First-principles data

| Formula | Case | Method | Remark | Result |
|---|---|---|---|---|
| the reaction NiCp(NO)* + H* → Ni(NO)* + CpH* on Al-terminated NiAl(100) | - | harmonic transition-state theory on r2SCAN+rVV10//rev-vdW-DF2 | the same calculation in rev-vdW-DF2 missed its lab check on barriers; only an estimate, as no saddle converged | log10 of the reverse rate constant in s⁻¹ at 300 °C, per site at unit coverages -3.3 |
| Ru(cyclo-CH2CHCHCHCHCH)(CO)3* → Ru(CO)3* + cyclo-CH2CHCHCHCHCH* on Ru(0001) | - | harmonic transition-state theory on RPBE//rev-vdW-DF2 | a ligand is bound by another atom than usual; the saddle is mainly another motion than the bond's breaking | log10 of the reverse rate constant in s⁻¹ at 300 °C, per site at unit coverages 4.1 |
| reaction Ir(MeCp)(cod)* → Ir(cyclo[CH2CH2CHCHCH2CHCHCH])(MeCp)* + H* on Ir(100) | cod: 1,5-cyclooctadiene | harmonic transition-state theory on rev-vdW-DF2 | this method missed its lab check on barriers; an adsorbate's ring lies on the surface, and has nearly left its metal; close to its periodic image, so may depend on the cell's size | log10 of the reverse rate constant in s⁻¹ at 300 °C, per site at unit coverages -21.2 |
| the reaction SiHCl3* → SiCl3* + H* on Si-terminated TaSi2(10-12) precovered with 7.9 Si per nm² | 1.53 nm² cell | harmonic transition-state theory on RPBE//rev-vdW-DF2 | - | log10 of the reverse rate constant in s⁻¹ at 300 °C, per site at unit coverages 3.0; log10 γ at 300 °C, γ = reaction probability per gas-surface collision -15.4 |
| SiH3N(C(CH3)(NCH(CH3)2))(CH(CH3)2)* → SiH2N(C(CH3)(NCH(CH3)2))(CH(CH3)2)* + H* on Co(0001) | - | harmonic transition-state theory on rev-vdW-DF2 | this method missed its lab check on barriers; the path may rise further; it probably has a faster way to split; only an estimate, as no saddle converged; further bonds break past the saddle | log10 of the reverse rate constant in s⁻¹ at 300 °C, per site at unit coverages -8.7; log10 γ at 300 °C, γ = reaction probability per gas-surface collision -2.8 |
| the reaction SiBr2N(CH3)2* → SiBrN(CH3)2* + Br* on Si/Ti-terminated C54-TiSi2(131) (axes a < b < c) | - | harmonic transition-state theory on rev-vdW-DF2 | this method missed its lab check on barriers; a pose with a barely broken bond is lower; the path may not begin at the reactant's pose | log10 of the reverse rate constant in s⁻¹ at 300 °C, per site at unit coverages 6.8 |
| the reaction Al(N(CH3)2)2(Cp)* → Al(N(CH3)2)2* + (Cp)* on Al/Ru-terminated RuAl(110) | - | harmonic transition-state theory on optB88-vdW//rev-vdW-DF2 | the same calculation in rev-vdW-DF2 missed its lab check on barriers | log10 of the reverse rate constant in s⁻¹ at 300 °C, per site at unit coverages 8.0; log10 γ at 300 °C, γ = reaction probability per gas-surface collision 0.0 |
| the reaction MoO(OH)I2* → MoO2I2* + H* on Mo(111) | - | harmonic transition-state theory on optB88-vdW//rev-vdW-DF2 | the same calculation in rev-vdW-DF2 missed its lab check on barriers; a bond is so stretched that an adsorbate may be little more than its pieces | log10 of the reverse rate constant in s⁻¹ at 300 °C, per site at unit coverages -3.9 |
| transfer of one oxygen atom from HCOOH* to the surface, leaving CHOH*, on Rh(111) initially covered with 1.9 Cp rings/nm² | lateral cell area: 1.57 nm² | harmonic transition-state theory on rev-vdW-DF2 | this method missed its lab check on clean surfaces' barriers | log10 of the reverse rate constant in s⁻¹ at 300 °C, per site at unit coverages 6.0 |
| the reaction SiCl3OC(CH3)(CHC(CH3)(O))* → acac* + SiCl3* on Ni/Si-terminated NiSi(010) (axes b < a < c) | acac: acetylacetonate | harmonic transition-state theory on r2SCAN+rVV10//rev-vdW-DF2 | the same calculation in rev-vdW-DF2 missed its lab check on barriers; the path may rise further; only an estimate, as no saddle converged | log10 of the reverse rate constant in s⁻¹ at 300 °C, per site at unit coverages -2.1; log10 γ at 300 °C, γ = reaction probability per gas-surface collision 0.0 |
| the reaction SiH4* → SiH3* + H* on Si-terminated tetragonal MoSi2(112) precovered with 6.5 Br per nm² | 1.24 nm² cell | harmonic transition-state theory on RPBE//rev-vdW-DF2 | the surface itself rearranges; the layer rearranges into a higher form than its reference, and a lower one may exist; the layer has a lower arrangement that the search missed | log10 of the reverse rate constant in s⁻¹ at 300 °C, per site at unit coverages 6.8 |
| the reaction SiH3* → SiH2* + H* on Si-terminated IrSi(011) (axes b < a < c) precovered with 15.3 Si per nm² | 1.57 nm² cell | harmonic transition-state theory on RPBE//rev-vdW-DF2 | the surface itself rearranges; the layer is metastable | log10 of the reverse rate constant in s⁻¹ at 300 °C, per site at unit coverages 1.7 |
| surface reaction Mo(NH3)I2(ads) → Mo(NH2)I2(ads) + H(ads) on the Mo/N-terminated (001) plane of β-Mo2N | - | harmonic transition-state theory on r2SCAN+rVV10//rev-vdW-DF2 | the same calculation in rev-vdW-DF2 missed its lab check on barriers; the program warned about an electronic state; the barrier may be too low, as DFT didn't follow the whole path | log10 of the reverse rate constant in s⁻¹ at 300 °C, per site at unit coverages -2.8 |
| Si2H6* dissociation to SiH3SiH2* + H* on the Co/Si termination of CoSi(100), EtCp-precovered at 1.9 nm⁻² | lateral cell area: 1.56 nm² | harmonic transition-state theory on optB88-vdW//rev-vdW-DF2 | the same calculation in rev-vdW-DF2 missed its lab check on clean surfaces' barriers | log10 of the reverse rate constant in s⁻¹ at 300 °C, per site at unit coverages 8.0; common logarithm of the reaction probability per surface collision from the gas phase at 300 °C, layer blocking not included 0.0 |
| HfSi(210) surface reaction SiBr3I* → SiBr2I* + Br* (Si-terminated slab, cell edges b < c < a) | - | harmonic transition-state theory on RPBE//rev-vdW-DF2 | a lower path, on which other bonds change too, may exist; the barrier may be too low, as DFT didn't follow the whole path; it probably has a faster way to split | log10 of the reverse rate constant in s⁻¹ at 300 °C, per site at unit coverages 1.5; log10 γ at 300 °C, γ = reaction probability per gas-surface collision 0.0 |